Computed values

With harmonic transition-state theory on r²SCAN+rVV10//rev-vdW-DF2, we obtain for dissociation of adsorbed Si2Cl6 into SiCl2SiCl3* and Cl* on Si-terminated Mo3Si(110) bearing 3.0 CO per nm² (in-plane cell area 1.35 nm²) (remark: the same calculation in rev-vdW-DF2 missed its lab check on clean surfaces' barriers; any barrier to entering the layer is left out; DFT didn't follow the whole path; may be too fast, as any rise to the separated fragments isn't counted) a log10 of the reactive sticking coefficient at 300 °C, neglecting site blocking by the layer of -0.4.
Calculations on chd* → cyclo[CH2CHCHCHCHCH]* + H* on Mo(110) with 1.7 C6H6 nm⁻² preadsorbed (1.75 nm² cell, chd: 1,3-cyclohexadiene) with harmonic transition-state theory on r²SCAN+rVV10//rev-vdW-DF2 (remark: the same calculation in rev-vdW-DF2 missed its lab check on clean surfaces' barriers; any barrier to entering the layer is left out; may be too fast, as any rise to the separated fragments isn't counted) yield a log10 of the reactive sticking coefficient at 300 °C, neglecting site blocking by the layer of 0.0.
With harmonic transition-state theory on r²SCAN+rVV10//rev-vdW-DF2, we obtain for the reaction Rh(MeCp)(chd)* → Rh(cyclo[C(CH2)CHCHCHCH])(chd)* + H* on Rh(211) precovered with 7.9 O per nm² (1.78 nm² cell, chd: 1,3-cyclohexadiene) (remark: the same calculation in rev-vdW-DF2 missed its lab check on clean surfaces' barriers; the layer rearranges into a higher form than its reference, and a lower one may exist; the slab's lower magnetic state isn't used; may be too fast, as any rise to the separated fragments isn't counted) a log10 of the reactive sticking coefficient at 300 °C, neglecting site blocking by the layer of 0.0.
Calculations on the reaction CH3CH2I* → CH2CH2I* + H* on Ru(0001) precovered with 1.3 hfac per nm² (1.59 nm² cell, hfac: hexafluoroacetylacetonate) with harmonic transition-state theory on r²SCAN+rVV10//rev-vdW-DF2 (remark: the same calculation in rev-vdW-DF2 missed its lab check on clean surfaces' barriers; any barrier to entering the layer is left out; may be too fast, as any rise to the separated fragments isn't counted; a reactant or product has no intact minimum; further bonds break past the saddle) yield a log10 of the reactive sticking coefficient at 300 °C, neglecting site blocking by the layer of 0.0.
With harmonic transition-state theory on RPBE//rev-vdW-DF2, we obtain for the reaction NiCp(NO)* → Ni(cyclo[CCHCHCHCH])(NO)* + H* on Ni-terminated δ-Ni2Si(100) (axes b < a < c) precovered with 5.7 CH3 per nm² (in-plane cell area 1.05 nm²) (remark: the layer rearranges into a higher form than its reference, and a lower one may exist; may be too fast, as any rise to the separated fragments isn't counted) a log10 of the reactive sticking coefficient at 300 °C, neglecting site blocking by the layer of -16.8.
With harmonic transition-state theory on r²SCAN+rVV10//rev-vdW-DF2, we obtain for the reaction SiHCl3* → SiCl3* + H* on Si-terminated tetragonal MoSi2(112) precovered with 1.8 C6H6 per nm² (1.65 nm² cell) (remark: the same calculation in rev-vdW-DF2 missed its lab check on clean surfaces' barriers; any barrier to entering the layer is left out; only an estimate, as no saddle converged; may be too fast, as any rise to the separated fragments isn't counted) a log10 of the reactive sticking coefficient at 300 °C, neglecting site blocking by the layer of -3.5.
With harmonic transition-state theory on optB88-vdW//rev-vdW-DF2, we obtain for the reaction Al(CH3)3* → Al(CH3)2* + CH3* on Al-terminated θ-CuAl2(001) precovered with 3.8 (Cp) per nm² (1.83 nm² cell) (remark: the same calculation in rev-vdW-DF2 missed its lab check on clean surfaces' barriers; the barrier may be far too high, as the path may not begin at the reactant's lowest pose; the surface itself rearranges; the layer rearranges into a higher form than its reference, and a lower one may exist; the search may have missed a lower arrangement of the layer) a log10 of the reactive sticking coefficient at 300 °C, neglecting site blocking by the layer of -12.4.
Calculations on the reaction AlH3(N(CH3)3)* → AlH2(N(CH3)3)* + H* on Al-terminated Al3Ti(110) precovered with 7.1 Br per nm² (in-plane cell area 1.4 nm²) with harmonic transition-state theory on RPBE//rev-vdW-DF2 (remark: the layer has a lower arrangement that the search missed; the surface itself rearranges; the layer rearranges into a higher form than its reference, and a lower one may exist; the search may have missed a lower arrangement of the layer; may include a further rebuilding of the surface; may be too fast, as any rise to the separated fragments isn't counted) yield a log10 of the reactive sticking coefficient at 300 °C, neglecting site blocking by the layer of -12.4.
With harmonic transition-state theory on optB88-vdW//rev-vdW-DF2, we obtain for WO2Cl2* → WOCl2* + O* over Si-terminated tetragonal WSi2(112) in the presence of 4.8 CH3 per nm² (in-plane cell area 1.24 nm²) (remark: the same calculation in rev-vdW-DF2 missed its lab check on clean surfaces' barriers; the saddle has no imaginary mode on a rigid slab; the surface itself rearranges; the layer rearranges into a higher form than its reference, and a lower one may exist; may be too fast, as any rise to the separated fragments isn't counted) a log10 of the reactive sticking coefficient at 300 °C, neglecting site blocking by the layer of 0.0.
Calculations on the reaction HI* → H* + I* on Al/Co-terminated CoAl(110) precovered with 3.3 I per nm² (0.91 nm² cell) with harmonic transition-state theory on optB88-vdW//rev-vdW-DF2 (remark: the same calculation in rev-vdW-DF2 missed its lab check on clean surfaces' barriers; any barrier to entering the layer is left out; the saddle is mainly another motion than the bond's breaking) yield a log10 of the reactive sticking coefficient at 300 °C, neglecting site blocking by the layer of 0.0.
With harmonic transition-state theory on rev-vdW-DF2, we obtain for the reaction ScCp3* → ScCp2* + (Cp)* on Al/Sc-terminated Al3Sc(111) precovered with 2.5 CH3CH(CH2)CH3 per nm² (in-plane cell area 2.03 nm²) (remark: this method missed its lab check on clean surfaces' barriers; the barrier may be too high, as the path starts above the reactants' lowest state; any barrier to entering the layer is left out; only an estimate, as no saddle converged; may be too fast, as any rise to the separated fragments isn't counted) a log10 of the reactive sticking coefficient at 300 °C, neglecting site blocking by the layer of 0.0.
With harmonic transition-state theory on rev-vdW-DF2, we obtain for SiH2Cl2(ads) → SiHCl2(ads) + H(ads) on Si-terminated PtSi(011), axes b < a < c, at an F precoverage of 5.1 nm⁻² (in-plane cell area 1.58 nm²) (remark: this method missed its lab check on clean surfaces' barriers; any barrier to entering the layer is left out) a log10 of the reactive sticking coefficient at 300 °C, neglecting site blocking by the layer of -5.6.